{"formula": "zinc metasilicate", "sg": "P212121, no. 19", "xc": "DFT-r2SCAN", "formation energy from the elements [eV atom⁻¹]": -2.35, "expt.": "ZnSiO3 (phase not stated): formation enthalpy = -294.6 kcal/mol, or -2.555 eV/atom (298 K)"}
{"formula": "Li3Fe(O2)3", "sg": "P6322, no. 182", "xc": "DFT-HSE06", "formation energy from the elements [eV atom⁻¹]": -1.02}